Simulation summary

InGaZnO₄ in the amorphous phase, Ga atom (neighbours O at 1.83, 1.85, 1.86 and 1.92 Å; nearest metal Zn at 2.89 Å; 6.32 Å from the defect) at an O vacancy holding one H (charge 0; as H on metal; the missing O was bonded to 3 In and 1 Zn; nearest metals In at 2.1 Å, Zn at 2.3 Å, In at 2.5 Å, In at 2.8 Å and Ga at 3.0 Å)
functional: LAK on r2SCAN geometries
remark: a learned potential made the glass; this form is never the stable one in HSE06
s contribution to the local spin moment in the PAW sphere: -0.004 electrons
p contribution to the atom's net spin in its projector augmented-wave (PAW) sphere: -0.003 electrons
local d spin magnetization in the PAW sphere: 0.006 electrons